| Compound | Theory | d(ad–Ir), shortest, most stable site [Å] | Δz from the clean surface's topmost atom, at the most stable binding site [Å] | Bader charge in the most favourable adsorption site [e] | Adatom local spin magnetic moment, magnitude, by Hirshfeld analysis at the energetically most favorable site [μB] | Energy in the hcp hollow less that in the fcc hollow [eV] |
|---|---|---|---|---|---|---|
| adsorbed Ta monomer on compressively strained Ir(111) (1.5%, biaxial) | r2SCAN+rVV10 | 2.39 | 1.87 | 1.22 | 0.00 | -0.237 |